DFT results

According to DFT (LDA), monoclinic Na2LaBiTe3S [Pm] has an energy of mixing from Na2LaBiTe4 and Na2LaBiS4 in the P2/m structure of 4.423 meV/atom.